- Cu3 Nb2 O8 (#2), element: O: r²SCAN mean O 1s core-level shift due to screening 1.01 eV
- orthorhombic calcium zirconium trioxide, element: O: r²SCAN mean O 1s core-level shift due to screening 1.58 eV